formula; space group; system; functional; remark; result
MnFe₂Ni; R3̄m; -; HSE06; -; "density of states within about 0.2 eV of the Fermi energy 0.407 states/eV per atom; near-E_F spin polarization -49.57 %; maximum site-projected spin moment 3.370 μ_B"
Y₄SiSe₃; I4/mmm; -; HSE06; -; density of states within about 0.2 eV of the Fermi energy 0.300 states/eV per atom
Sc₄AgZn₅(110) surface; P4/mmm; 9.3 Å thick film; PBEsol; -; density of states within about 0.2 eV of the Fermi energy 0.884 states/eV per atom
LaCu₃Ge₂(101̄0) surface; P6₃/mmc; 3.5 Å thick film; LDA; doubtful; density of states within about 0.2 eV of the Fermi energy 0.456 states/eV per atom
Pd₂AuCuSn₄; -; (101̄0)-oriented slab, ca. 11 Å thick, outermost tin exchanged for lead; HSE06; -; density of states within about 0.2 eV of the Fermi energy 0.398 states/eV per atom
IrB (iridium monoboride); Pnma; -; SCAN+rVV10; -; density of states within about 0.2 eV of the Fermi energy 0.098 states/eV per atom
PdTe (palladium monotelluride); -; (112̄0)-oriented slab, ca. 10 Å thick, outermost palladium exchanged for iron; PBEsol; -; "density of states within about 0.2 eV of the Fermi energy 0.772 states/eV per atom; maximum site-projected spin moment 1.835 μ_B"
CaMgYZn; -; (110) film, about 10 Å thick, with Sc for the outermost Ca; optB88-vdW; doubtful; density of states within about 0.2 eV of the Fermi energy 1.139 states/eV per atom
WMn2Ga; Fm-3m; (110) surface, 8.3 Å film; PBEsol; -; "density of states within about 0.2 eV of the Fermi energy 0.805 states/eV per atom; near-E_F spin polarization -16.94 %; maximum site-projected spin moment 2.055 μ_B"
Ca₃IrAl₃Si₂; P6̄2m; -; rMS-RPBEl; doubtful; density of states within about 0.2 eV of the Fermi energy 0.667 states/eV per atom
CsCl-type LuCd(110) surface; Pm3̄m; 12.8 Å thick film; r2SCAN+SOC; -; density of states within about 0.2 eV of the Fermi energy 0.747 states/eV per atom
RuRh₂(112̄0) surface; P3̄m1; 5.3 Å thick film; BLYP; doubtful; density of states within about 0.2 eV of the Fermi energy 1.756 states/eV per atom
Sc₂Ni₆B(111) surface; Fm3̄m; 4.3 Å thick film; LDA; -; density of states within about 0.2 eV of the Fermi energy 0.419 states/eV per atom
ZrReS4; C2/m; sheet, 3 layers; r2SCAN+rVV10; -; density of states within about 0.2 eV of the Fermi energy 0.356 states/eV per atom
TiTaMo₂(110) surface; P4mm; 4.4 Å thick film; r2SCAN+SOC; -; density of states within about 0.2 eV of the Fermi energy 1.478 states/eV per atom
Ta₂Co₃Cu₃(010) surface; Cm; 5.4 Å thick film; HSE06; -; density of states within about 0.2 eV of the Fermi energy 0.525 states/eV per atom